DFT results

Formula; Symmetry; Method; Remark; Result
monoclinic CsRbPdSe2; C2/m; HSEsol; -; "hole effective mass (harmonic mean over directions) 0.864 m_0; Hill-averaged shear modulus GH 12.97 GPa; aggregate Young's modulus Y (VRH) 34.11 GPa; highest zone-center phonon frequency of the computed cell 248.2 cm^-1; ΔH_mix relative to Rb2PdSe2 (Immm) and Cs2PdSe2 (Immm) 5.740 meV atom⁻¹; Poisson's ratio (Voigt–Reuss–Hill average) 0.315"
orthorhombic Ca2MgPAs; Cmc21; r2SCAN+rVV10; -; hole effective mass (harmonic mean over directions) 2.215 m_0
Mg3S2Te; Cm; DFT (r2SCAN); -; hole effective mass (harmonic mean over directions) 0.651 m_0
orthorhombic Pb2CdSSe2; Imm2; OFR2; doubtful; hole effective mass (harmonic mean over directions) 0.294 m_0
SnTiO3; P21/m; r2SCAN+rVV10; -; hole effective mass (harmonic mean over directions) 1.135 m_0
monoclinic HgZn2Se3; Cc; DFT (PBEsol); -; "hole effective mass (harmonic mean over directions) 0.103 m_0; Hill-averaged shear modulus GH 23.03 GPa; aggregate Young's modulus Y (VRH) 61.26 GPa; Poisson's ratio (Voigt–Reuss–Hill average) 0.330; longitudinal wave speed cL in a polycrystal 3.743 km/s"
tetragonal rutile SnO2; -; DFT (r2SCAN); -; hole effective mass (harmonic mean over directions) 1.426 m_0
orthorhombic MgCu2SiS2Te2; Fmm2; DFT (r2SCAN); -; "hole effective mass (harmonic mean over directions) 0.478 m_0; Hill-averaged shear modulus GH 26.58 GPa; aggregate Young's modulus Y (VRH) 69.74 GPa; Poisson's ratio (Voigt–Reuss–Hill average) 0.312; longitudinal wave speed cL in a polycrystal 4.619 km/s; transverse acoustic velocity vT in polycrystalline form 2.414 km/s"
wurtzite AlAs; P63mc; DFT (r2SCAN); -; "hole effective mass (harmonic mean over directions) 0.337 m_0; optical transition energy (median) 4.891 eV"
triclinic ordered CuAlTe0.5Se0.5S; P1; DFT (r2SCAN); doubtful; hole effective mass (harmonic mean over directions) 0.566 m_0
monoclinic Mg4Zn2S4TeSe; Cm; DFT (PBEsol); -; "hole effective mass (harmonic mean over directions) 0.596 m_0; Hill-averaged shear modulus GH 19.43 GPa; aggregate Young's modulus Y (VRH) 52.37 GPa; highest zone-center phonon frequency of the computed cell 350.9 cm^-1; ΔH_mix relative to Mg2ZnS2Se (Cmc21) and Mg2ZnS2Te (Cmc21) 4.106 meV atom⁻¹; Poisson's ratio (Voigt–Reuss–Hill average) 0.348"
trigonal BiGaTeO6; P312; DFT (LDA); -; hole effective mass (harmonic mean over directions) 0.604 m_0
monoclinic TlNbOF4; C2; HLE16; doubtful; hole effective mass (harmonic mean over directions) 2.082 m_0
orthorhombic TeBiCl; Cmc21; r2SCAN+D3(BJ); -; hole effective mass (harmonic mean over directions) 0.843 m_0
rhombohedral AcFBrI; R3m; HSEsol; doubtful; hole effective mass (harmonic mean over directions) 0.913 m_0
tetragonal ordered AcOBr0.75Cl0.25; I4mm; DFT (r2SCAN); -; "hole effective mass (harmonic mean over directions) 0.847 m_0; highest zone-center phonon frequency of the computed cell 486.1 cm^-1; ΔH_mix relative to AcOBr (P4/nmm) and AcOCl (P4/nmm) 4.320 meV atom⁻¹"